Calculated properties

formula, space group, system, functional, remark, result
"atomic Cl adsorbed on Ru(0001), with a full layer of H in fcc hollows", -, coverage 0.99 per nm², vdW-DF2, -, shortest bond from adsorbate Cl to surface Ru 2.65 angstrom
"aqueous Si(NH2)3-OSiH3 + H3PO4 reaction (Si–O cleavage, silicon oxynitride cluster model)", -, "3 additional explicit water molecules, 1 M etchant, associative mechanism", ωB97M-V/SMD//B3LYP-D4, "this method missed its lab check; probably overstates the barrier, as another protonated group would leave first", "ΔE‡_elec(gas) contribution to ΔG‡ (25 °C) 90.8 kJ mol⁻¹; ΔΔG‡_solv (continuum model, 25 °C) 39.6 kJ mol⁻¹; ZPE contribution to ΔG‡ at 25 °C -16.2 kJ mol⁻¹; thermal contribution to the activation enthalpy (excluding zero-point energy) at 25 °C -1.7 kJ mol⁻¹; entropy correction (-TΔS) to the Gibbs activation energy at 25 °C 3.2 kJ mol⁻¹"
wolfram, "Im-3m, #229", "unsupported 4.04-nm-thick nanosheet with (110) faces, made, 18 monolayers, 300 K, transport along [001]", PBEsol + non-self-consistent spin-orbit coupling on rescaled r²SCAN geometries, not checked against measurements, Sharvin conductance per width GSh/W at a Fermi-level offset of -0.2 eV 46.5 G₀/nm; Sharvin conductance per width GSh/W at a Fermi-level offset of -0.1 eV 46.8 G₀/nm; Sharvin conductance per width GSh/W at a Fermi-level offset of +0.1 eV 51.0 G₀/nm; Sharvin conductance per width GSh/W at a Fermi-level offset of +0.2 eV 55.5 G₀/nm
diamond-cubic germanium, "Fd-3m, #227", "Ga_Ge–P_Ge center, at the measured lattice, charge 0, C3v symmetry, local vibrational mode: the 2nd highest of 2", HSE, -, vibrational wavenumber in the harmonic approximation using a cell with 64 sites and a single k point 346 1/cm
bare TiN(100) vs. amorphous SiO2 (4.1 OH nm⁻²), -, "initial uptake of dichlorobis(cyclopentadienyl)hafnium with no inhibitor, under 10 Pa of precursor", transition-state theory on optB88-vdW//r²SCAN+rVV10 (no better than guessing on published processes), "r2SCAN+rVV10 missed its lab check on sticking probabilities; first steps on ideal surfaces, not a film's selectivity; one patch of a glass that a learned potential made; the limits are for a further step that takes 1 s or no time; the reference surface relaxed to a lower form; the slab has a lower form; this approach missed its lab check on selectivity; uptake on SiO2 may be too low; uptake on TiN(100) may be too low", lower limit of log10 of the uptake rate on TiN(100) over that on SiO2 at 150 °C -3.2; lower limit of log10 of the uptake rate on TiN(100) over that on SiO2 at 250 °C -1.3; lower limit of log10 of the uptake rate on TiN(100) over that on SiO2 at 350 °C -0.7; upper limit of log10 of the uptake rate on TiN(100) over that on SiO2 at 150 °C 1.1; upper limit of log10 of the uptake rate on TiN(100) over that on SiO2 at 250 °C 2.2; upper limit of log10 of the uptake rate on TiN(100) over that on SiO2 at 350 °C 2.8
gas-phase dissociative ionization e⁻ + Si(O)HMe → Si(O)H⁺ (rearranged) + CH3 + 2 e⁻, -, -, CCSD(T)//ωB97X-D3(BJ), not checked against measurements, thermochemical threshold Eth(0 K) 9.85 eV
the aqueous cleavage of the Si-N bond of Si(OH)3-NHSiH3 (a cluster model of silicon nitride) by HF with HCl, -, "3 further explicit waters, etchant at 1 mol/L, its parts already together, associative path", r²SCAN-D4/SMD//B3LYP-D4, this method missed its lab check, "Gibbs energy change ΔG for forming the prereaction complex from the separated reactants at 25 °C 2.0 kJ mol⁻¹; activation free energy ΔG‡ from the isolated reactants to TS1 at 25 °C (H transfer with formation of the Si-F bond) 21.7 kJ mol⁻¹; G_rel of the intermediate (adduct, 25 °C, separated reactants as reference) -22.9 kJ mol⁻¹; Gibbs energy at 25 °C of the second transition state, where the silicon–nitrogen bond breaks, referenced to infinitely separated reactants -9.2 kJ mol⁻¹; Gibbs free energy change from the separated reactants to the product complex at 25 °C -77.5 kJ mol⁻¹"
Ta6 cluster on Ti(0001), -, no chemical reaction with the support, RPBE, the same calculation in r2SCAN+rVV10 missed its lab check; the slab's magnetism may be an artefact, energy of the heaped or upright form less the flat-lying form -0.43 eV
ordered In0.75Al0.25As, "P-43m, #215", "Ti_Al defect, atomically ordered alloy", r²SCAN+rVV10, -, "d_min(Ti–As), q = 0 2.53 angstrom; off-centre displacement of the Ti atom at charge 0 0.01 angstrom"
isolated neutral S–S diatomic system, -, "most stable electronic state found, E = 0 for the dissociated atoms", scalar-relativistic r²SCAN, not checked against measurements, pair potential V(r) at r = 1.6 Å -2.560 eV; pair potential V(r) at r = 1.8 Å -4.657 eV
"Zn-Ti codoped zincblende GaN with 8.33% and 8.33% of the cations replaced, respectively", -, "fully relaxed, single Ga40Zn4Ti4N48 SQS", HSE06 on r²SCAN+rVV10 geometries, not checked against measurements, total energy relative to the wurtzite structure 5.1 meV per formula unit
gas-phase ligand-exchange reaction TiF4 + Al(CH3)2Cl → TiClF3 + Al(CH3)2F, -, -, ωB97X-D3(BJ), -, ΔS_rxn at 298 K and 1 bar 13.9 J/(mol K); vibrational zero-point term in ΔrH -0.2 kJ mol⁻¹
gas-phase reaction GeH3(SiH3)⁻ → GeH3⁻ + SiH3, -, -, ωB97M-V//ωB97X-D3(BJ), not checked against measurements; the ion is at best metastable, ΔE_diss(0 K) 1.05 eV
low-density non-crystalline InGaZnO4 (mass density 5.53 g/cm³), -, "In atom (neighbours O at 2.10, 2.11, 2.12, 2.14 and 2.23 Å; nearest metal Ga at 2.94 Å; 2.54 Å from the defect) at an O vacancy (charge +1; the missing O was bonded to 2 In, 1 Ga and 1 Zn; nearest metals Ga at 1.7 Å, Zn at 2.0 Å, In at 2.5 Å, In at 2.9 Å and Ga at 3.2 Å)", HSE06 on r²SCAN geometries, a learned potential made the glass; this form is never the stable one in HSE06, local s spin magnetization inside the PAW sphere 0.004 electrons; np↑ − np↓ within the atomic PAW sphere 0.003 electrons; l = 2 spin population in the atom's PAW augmentation sphere 0.004 electrons
reaction Pt(CO)(g) + e⁻ → Pt⁺(g) + CO(g) + 2e⁻, -, -, r²SCAN-D4//ωB97X-D3(BJ), "not checked against measurements; includes a large, rough spin-orbit shift", thermochemical threshold Eth(0 K) 12.52 eV
non-crystalline In-Ga oxide of metal composition In:Ga = 3:1, -, "Ga atom (bonded to 5 O; 3.58 Å from the defect) at interstitial H (charge +1; as a hydroxyl; nearest metals In at 2.4 Å, Ga at 2.6 Å, In at 2.7 Å, In at 2.9 Å and Ga at 3.2 Å)", r²SCAN, "not checked against measurements; a learned potential made the glass; without the cell's charged background, about 0.2 eV higher per unit of positive charge; with the core hole its sign may differ", initial-state Ga 1s core-level binding energy shift relative to the Ga average in the defect-free film 0.07 eV; defect-induced initial-state shift in the Ga 1s binding energy of the same atom 0.03 eV
"Y/V co-substituted rutile TiO2 (1 Y and 1 V per 8 f.u., each replacing one Ti)", -, "lowest-energy configuration found, relaxed to zero stress, space group Cm", r²SCAN+rVV10, not checked against measurements; functionals give different forms of the rutile cell, largest O displacement magnitude u_max from ideal positions 0.29 angstrom
3C-carborundum, "F-43m, #216", "In_Si defect, -1 charge state, 1 × 10²⁰ defects per cm³, excluding phonon scattering by free carriers", PBEsol (partly with r²SCAN force constants) + T-matrix and Boltzmann transport, "the same calculation in r2SCAN missed its lab check on dopants that give free carriers; the defect's scattering is probably a little low; may not be converged in the phonon mesh; from a small supercell, whose images affect the defect strongly", κL at 200 K 256 W m⁻¹ K⁻¹; κL at 400 K 155 W m⁻¹ K⁻¹; κL at 600 K 111 W m⁻¹ K⁻¹
"surface-bound CH2C(O)CHC(CH2)O on PtSi (011) in the b < a < c axis setting, Si-terminated", -, -, rev-vdW-DF2, -, shortest C–Pt bond length between adsorbate and surface 2.47 angstrom; shortest O–Si bond length between adsorbate and surface 1.71 angstrom; shortest C–Si bond length between adsorbate and surface 1.96 angstrom; maximum C-C bond length within the adsorbate 1.49 angstrom; longest carbon-oxygen bond length in the adsorbate 1.37 angstrom
(101)-oriented titanium trialuminide surface, "I4/mmm, #139", "outer planes as cut: Ti/Al/Al/Al at depths of 0.0/0.9/1.8/2.6 Å, axes: 3.8 × 3.8 × 8.6 Å", optB88-vdW//rev-vdW-DF2, not checked against measurements, work function Φ 3.4 eV
hydrogenated amorphous silicon carbonitride (SiCN:H) with 39% H (modelled as Si36N22C28H54), -, "reaction Si-C + HCl → Si-Cl + H-C of one molecule with one Si-C bond, at one 1.89 Å bond picked for a low transition state and for a low product, with the attacked Si bonded to 1 H, 1 N and 2 C, and the leaving C to 1 H and 3 Si at angles of 90°, 110° and 146° to the bond", PBE0-D3(BJ) on r²SCAN+rVV10 geometries, not checked against measurements; the glass is a bond-switching model, ΔE(free molecule + empty glass → pre-reaction complex) -0.45 eV
"threefold-coordinated Si atom with one dangling bond and three Si neighbours, near the interface between Si2N2O and Si(001)", -, "1.0 Å into the Si from interface 2, total charge 0, reaction: Si• + H2 → Si-H + H", r²SCAN+rVV10, "one path at one site in one model; the released atom ends up bonded, not free; an end point may not be fully relaxed; the path dips below its end; the same calculation in HSE06 missed its lab check", formation energy of the final state from the neutral dangling bond and gas-phase H2 0.43 eV
hydrogenated amorphous silicon nitride (SiN:H) with 20% H (modelled as Si44N62H26), -, "one NO molecule, at one cell's lowest site, centred 2.2 Å from the nearest atom of the undisturbed glass, closest contact N to H 2.25 Å", PBE0-D3(BJ) on r²SCAN+rVV10 geometries, not checked against measurements; the glass is a bond-switching model; the search can miss sites where the gas takes an electron or reacts, "E_sol (vs. free gas, < 0 if bound) -0.05 eV"
m-hafnium(IV) oxide, -, "C_O defect, 3-fold Hf-coordinated O site, mean distance 2.08 Å, total magnetic moment 0 μB for q = +4 and 1 μB for q = +3, metastable configuration for q = +4", HISS, it has rearranged away from the named sites; such values missed their lab check, PL band width W(0 K) for electron capture by the +4 state 0.58 eV